Simulation summary

| Crystal | Symmetry | Case | Theory | Work function [eV] |
|---|---|---|---|---|
| Ni5 O16 P4 | P-1 | (100) facet | r2SCAN meta-GGA | 8.64 |
| Ba1 Gd1 O2 | R-3m | (10-14) facet | r2SCAN+rVV10 | 2.76 |
| MnGe2Se4 | R-3m | (0001) surface | r2SCAN+rVV10 | 5.17 |
| Ba3 Ga1 Zn2 | C2/c | (131) facet | GGA-PBEsol | 2.72 |
| Al2 Nb1 Zn1 | P4/mmm | (111) facet | r2SCAN meta-GGA | 4.58 |
| Nb5Si3B | P63/mcm | (21-30) surface | GGA-PBEsol | 4.56 |
| ordered Hf0.5Zr0.5N | R-3m | (10-14) facet | r2SCAN meta-GGA | 2.10 |
| Ni1 P1 Ta1 | Pnma | (112) facet, nonmagnetic calculation | r2SCAN meta-GGA | 4.61 |
| Si1 Zr3 | P4_2/n | (510) facet | r2SCAN+rVV10 | 3.61 |
| ordered Hf0.75Zr2.25O | R32 | (01-15) facet | r2SCAN meta-GGA | 3.27 |
| Al3 Si1 Sr1 | I4mm | (110) facet | r2SCAN meta-GGA | 3.60 |
| NiGe2 | Cmce | (311) surface, no spin | RPBE | 4.41 |
| Ta2MnOs | Fm-3m | (221) surface | r2SCAN meta-GGA | 3.99 |
| C3 Pb2 Zr5 | R-3m | (01-12) facet | r2SCAN meta-GGA | 3.58 |
| B2 Mo2 Ru1 | Pnnm | (210) facet | r2SCAN meta-GGA | 4.25 |
| As2 Mn1 O2 Sr2 Zn2 | I4/mmm | (103) facet | r2SCAN meta-GGA | 2.06 |